Calculated properties

[HSE06 on r2SCAN geometries] amorphous InGaZnO4 of low density (5.24 g/cm³), In atom (bonded to 5 O; to 6 O without the defect; 2.66 Å from the defect) at an O vacancy (charge +2; the missing O was bonded to 2 In and 2 Zn; nearest metals In at 2.4 Å, Zn at 2.4 Å, Zn at 2.5 Å, In at 2.7 Å and Ga at 3.4 Å) (remark: such values missed their lab check, which had only other elements; a learned potential made the glass): quadrupole coupling C_Q of ¹¹⁵In = 305 MHz